DFT results

gaseous CrCp(CO)2(NO) by ωB97M-V//PBE0-D3(BJ) → ground-state spin multiplicity 1
gaseous Ga(NMe2)2 by ωB97M-V//PBE0-D3(BJ) → ground-state spin multiplicity 2
gaseous InH(OH)⁻, anion of: hydrido(hydroxo)indium by ωB97M-V//ωB97X-D3(BJ) → spin multiplicity of the ground state 1
gaseous Mo(C4H6)⁺, cation of: (butadiene)molybdenum by ωB97M-V//ωB97X-D3(BJ) → spin multiplicity of the ground state 4
gaseous Co(OH), name: hydroxocobalt by ωB97M-V//ωB97X-D3(BJ) (remark: spin-contaminated) → spin multiplicity of the ground state 3
gaseous [Ag(OH)]2 by ωB97M-V//PBE0-D3(BJ) → ground-state spin multiplicity 1
gaseous AsF by ωB97M-V//PBE0-D3(BJ) → ground-state spin multiplicity 3
gaseous Ru(C2H4)⁻, anion of: (ethylene)ruthenium by ωB97M-V//ωB97X-D3(BJ) (remark: spin-contaminated) → spin multiplicity of the ground state 2
gaseous V(OMe)3⁻, anion of: trimethoxovanadium by ωB97M-V//ωB97X-D3(BJ) → spin multiplicity of the ground state 4
gaseous WHCl3⁺, cation of: trichlorohydridotungsten by ωB97M-V//ωB97X-D3(BJ) → spin multiplicity of the ground state 2
gaseous Bi(vinyl)2⁺, cation of: divinylbismuth by ωB97M-V//ωB97X-D3(BJ) → spin multiplicity of the ground state 1
gaseous NbF2Cl2⁻, anion of: dichlorodifluoroniobium by ωB97M-V//ωB97X-D3(BJ) (remark: a ground state's spin is unsure) → spin multiplicity of the ground state 3
gaseous Ti(OH), name: hydroxotitanium by ωB97M-V//ωB97X-D3(BJ) (remark: a ground state's spin is unsure) → spin multiplicity of the ground state 4
gaseous Ga(CH3CH)(C2H5)2 by ωB97M-V//ωB97X-D3(BJ) → ground-state spin multiplicity 2
gaseous Ir(allyl)(CO)3 by ωB97M-V//PBE0-D3(BJ) → ground-state spin multiplicity 1
gaseous Ni(C2H4)⁺, cation of: (ethylene)nickel by ωB97M-V//ωB97X-D3(BJ) → spin multiplicity of the ground state 2
gaseous FeCpCl(CO)2⁻, anion of: dicarbonylchloro(cyclopentadienyl)iron by ωB97M-V//ωB97X-D3(BJ) → spin multiplicity of the ground state 2
gaseous RuCl⁻, anion of: ruthenium monochloride by ωB97M-V//ωB97X-D3(BJ) → spin multiplicity of the ground state 5
gaseous Ge(NMe2)3⁺, cation of: tris(dimethylamido)germanium by ωB97M-V//ωB97X-D3(BJ) → spin multiplicity of the ground state 1
gaseous YI, name: yttrium monoiodide by ωB97M-V//ωB97X-D3(BJ) → spin multiplicity of the ground state 1
gaseous HfCp(NMe2)⁻, anion of: (cyclopentadienyl)(dimethylamido)hafnium by ωB97M-V//ωB97X-D3(BJ) → spin multiplicity of the ground state 2
gaseous W(NH2)Cl4 by ωB97M-V//ωB97X-D3(BJ) → ground-state spin multiplicity 2
gaseous RuHCl3⁻, anion of: trichlorohydridoruthenium by ωB97M-V//ωB97X-D3(BJ) (remark: a ground state's spin is unsure) → spin multiplicity of the ground state 2
gaseous FeF(CO)2, name: dicarbonylfluoroiron by ωB97M-V//ωB97X-D3(BJ) (remark: a ground state's spin is unsure) → spin multiplicity of the ground state 4
gaseous Co(NHSi(NH2)3)Cp by ωB97M-V//ωB97X-D3(BJ) (remark: a ground state's spin is unsure) → ground-state spin multiplicity 4
gaseous Rh(PF3), name: (trifluorophosphine)rhodium by ωB97M-V//ωB97X-D3(BJ) → spin multiplicity of the ground state 2
gaseous Ru(EtCp)Et(CO)⁺, cation of: carbonyl(ethyl)(ethylcyclopentadienyl)ruthenium by ωB97M-V//ωB97X-D3(BJ) → spin multiplicity of the ground state 2
gaseous OsBr4⁻, anion of: osmium tetrabromide by ωB97M-V//ωB97X-D3(BJ) → spin multiplicity of the ground state 4
gaseous Ti(NEtMe)3⁻, anion of: tris(ethylmethylamido)titanium by ωB97M-V//ωB97X-D3(BJ) → spin multiplicity of the ground state 3
gaseous Mo(C4H6)(CO)3⁺, cation of: (butadiene)tricarbonylmolybdenum by ωB97M-V//ωB97X-D3(BJ) → spin multiplicity of the ground state 2
gaseous MoCl2⁻, anion of: molybdenum dichloride by ωB97M-V//ωB97X-D3(BJ) → spin multiplicity of the ground state 6
gaseous TaCl3(OiPr)⁻, anion of: trichloro(isopropoxo)tantalum by ωB97M-V//ωB97X-D3(BJ) (remark: spin-contaminated) → spin multiplicity of the ground state 1